r2SCAN predicts that ordered PbS0.75Se0.25 in P-1, no. 2 has a calculated widest band gap in the vicinity of the Fermi level of 0.687 eV and a calculated highest occupied to lowest unoccupied eigenvalue gap of 0.687 eV.
r2SCAN+rVV10 gives the point defect Ni_{Cu} (5-fold site) in Sr2AgCu3P4 in C222, no. 21 (1 out of 9) an electronic DOS in a window of about ±0.4 eV centered on the Fermi energy of 0.341 states/eV per atom.